apatite-type Pb5P3O12I; r²SCAN shifted to the HSE06 gap with spin–orbit coupling; refractive index at 589 nm (across c) 2.23; refractive index at 589 nm (along c) 2.26
Nb2Cs3I9 (space group P63/mmc); r²SCAN+rVV10; elastic constant (C11) 27.0 GPa; elastic constant (C12) 10.2 GPa; elastic constant (C13) 7.0 GPa; elastic constant (C33) 28.9 GPa; elastic constant (C44) 6.3 GPa
FeMo3V4 (space group P4/mmm); r²SCAN; largest spin moment within a sphere 2.47 μB
Rb2RhO4 (space group C2/m); r²SCAN; hole mass (at 5° from a) 23 m_e; hole mass (along b) 24 m_e